Calculated properties

Y4Sb2Te3 (space group P-43m)
functional: r2SCAN+rVV10
remark: doubtful: the gap is so narrow that the bands may be crossed or inverted
calculated min. direct gap: 0.094 eV